DFT results

Formula; Symmetry; System; Theory; Result
Al₂₀Si₄P₁₅; Pmma, #51; wavelength: 555, thickness: 200; DFT-r2SCAN; "CIE b* -3; CIE 1976 a,b chroma 5; integrated solar absorptance A_sol of an optically flat surface 70 %; light transmittance τv of a layer of thickness 200 nm under daylight illumination 7 %; hyperbolic window width ΔE 0.35 eV; polarization contrast in reflectance at 555 nm 13 points"
PbLuMn2Te8; P4mm; wavelength: 633, thickness: 10; DFT-PBEsol; "CIE b* -9; CIE 1976 a,b chroma 9; integrated solar absorptance A_sol of an optically flat surface 47 %; light transmittance τv of a layer of thickness 10 nm under daylight illumination 44 %; hyperbolic window width ΔE 1.26 eV; polarization contrast in reflectance at 633 nm 7 points"
zirconium mononitride (ZrN); P6₃/mmc, #194; wavelength: 800, thickness: 10; DFT-PBEsol; "CIE b* 3; CIE 1976 a,b chroma 3; integrated solar absorptance A_sol of an optically flat surface 52 %; light transmittance τv of a layer of thickness 10 nm under daylight illumination 52 %; hyperbolic window width ΔE 0.15 eV; polarization contrast in reflectance at 800 nm 60 points"
AlLa₂I₃; P3̄m1, #164; wavelength: 555, thickness: 200; DFT-PBEsol; "CIE b* -3; CIE 1976 a,b chroma 10; integrated solar absorptance A_sol of an optically flat surface 70 %; light transmittance τv of a layer of thickness 200 nm under daylight illumination 4 %; hyperbolic window width ΔE 0.58 eV; polarization contrast in reflectance at 555 nm 8 points"
CuNdCsTe₃; Cmcm, #63; wavelength: 1550, thickness: 10; DFT-r2SCAN; "CIE b* -12; CIE 1976 a,b chroma 12; integrated solar absorptance A_sol of an optically flat surface 73 %; light transmittance τv of a layer of thickness 10 nm under daylight illumination 78 %; hyperbolic window width ΔE 0.57 eV; polarization contrast in reflectance at 1550 nm 62 points"
AlB2-type magnesium diboride; P6/mmm, #191; wavelength: 633, thickness: 10; DFT-r2SCAN; "CIE b* 19; CIE 1976 a,b chroma 20; integrated solar absorptance A_sol of an optically flat surface 27 %; light transmittance τv of a layer of thickness 10 nm under daylight illumination 61 %; hyperbolic window width ΔE 0.00 eV; polarization contrast in reflectance at 633 nm 35 points"
Be₂PdRh; Fm3̄m, #225; wavelength: 633, thickness: 10; DFT-PBEsol; "CIE b* 3; CIE 1976 a,b chroma 3; integrated solar absorptance A_sol of an optically flat surface 38 %; light transmittance τv of a layer of thickness 10 nm under daylight illumination 26 %; hyperbolic window width ΔE 0.00 eV; polarization contrast in reflectance at 633 nm 0 points"
Cu₆Ge₁₉O₃₂; P2/m, #10; wavelength: 555, thickness: 200; DFT-r2SCAN; "CIE b* 20; CIE 1976 a,b chroma 20; integrated solar absorptance A_sol of an optically flat surface 60 %; light transmittance τv of a layer of thickness 200 nm under daylight illumination 0.00 %; hyperbolic window width ΔE 0.22 eV; polarization contrast in reflectance at 555 nm 6 points"